Compound & Space group & Case & Method & Remark & Result & measured \\
\hline
natrite (soda ash) & - & -1.5% biaxial strain in the (001) plane & PBEsol & doubtful & orientationally averaged effective hole mass (harmonic average) 2.671 m₀ & - \\
trigonal HfPtCl$_6$ & P312 & at 3 GPa & r2SCAN & - & DOS within ~0.2 eV of E$_F$ 0.821 states/eV per atom & - \\
cubic triiron aluminide & Fm$\bar{3}$m & - & LDA & - & net magnetic moment μ 1.5 μ_B/atom & saturation moment per atom = 1.3 μB \\
tetragonal Li$_4$Na$_2$HgPb & P4/mmm & +0.8% biaxial strain in the (001) plane & BLYP & - & cell volume per atom 22 A^3/atom & - \\
NiAs-type zirconium monotelluride & - & - & revTPSS & doubtful & ⟨v$_F$⟩ 3.618 10⁵ m/s & - \\
tetragonal TiAu$_2$ & I4/mmm & +1.6% biaxial strain in the (001) plane, other dimensions held & r2SCAN & without LO-TO splitting & highest optical phonon frequency at Γ 209 cm⁻¹ & - \\
Zr3TiN4 & I4/mmm & - & LAK & - & DOS within ~0.4 eV of E$_F$ 0.389 states/eV per atom & - \\
CsAuO & Cmcm & - & PBE+U+D3 & without LO-TO splitting & highest optical phonon frequency at Γ 501 cm⁻¹ & - \\